compound; symmetry; system; theory; surface energy [J/m²]
Ca3ScAlSiS8; P21/c; (20-1) surface; DFT-r2SCAN; 0.48